Calculated properties

- diamond-cubic Ge (Fd-3m), Bi on Ge's site, charge +1: r²SCAN Bi displacement from the ideal lattice site 0.00 Å
- 4H-silicon carbide, Bi atom occupying a Si lattice site, 4H, Si(h) site, q = +1: r²SCAN Bi displacement from the ideal lattice site 0.01 Å